DFT results

| Crystal | Case | Method | Remark | Harmonic wavenumber (intensity-weighted mean) [cm-1] |
|---|---|---|---|---|
| α-cristobalite SiO₂(101) surface with 4.9 single silanol groups per nm² | band of the Si-O stretch of OH bonded to Si (mixed with the bend of OH bonded to Si; motion of the slab's own bonds; 5 modes per cell) at the reacting site before the step O-SiMe3* + ZrCl4 → O-ZrCl3* + SiMe3Cl (earlier: SiMe3(NMe2) binds at O-H and loses NMe2 as HNMe2), lateral cell size 1.6 nm² | DFT-PBEsol | such values missed their lab check in r2SCAN+rVV10 | 903 |